DFT results

r2SCAN+rVV10 gives acetic acid adsorbed on zinc-blende ZnS(110), with one H2S for each top Zn, a third of them split into SH and H (intact molecule, surface coverage 0.82 nm^-2) (remark: not checked against measurements) an adsorption energy (negative if bound) of -0.71 eV.
LAK on r2SCAN geometries gives a Ga atom (neighbours O at 1.85, 1.88, 1.90 and 1.92 Å; H at 1.91 Å; nearest metal Ga at 3.02 Å; 1.91 Å from the defect) at an O vacancy with one H 4.1 Å away (charge 0; as H on metal; the missing O was bonded to 1 In and 2 Ga; the metals nearest to the vacant site are In at 1.7 Å, Ga at 2.3 Å, Zn at 2.3 Å, Zn at 3.8 Å and Ga at 3.8 Å) in amorphous InGaZnO₄ with a low mass density of 4.75 g cm⁻³ (remark: not checked against measurements; a learned potential made the glass; the isotropic part lacks core polarization; this form is never the stable one in HSE06) an isotropic ⁶⁹Ga hyperfine coupling of 60.1 MHz, a principal ⁶⁹Ga hyperfine value (smallest in size) of 56.2 MHz, a principal ⁶⁹Ga hyperfine value (middle in size) of 56.5 MHz and a principal ⁶⁹Ga hyperfine value (largest in size) of 67.7 MHz.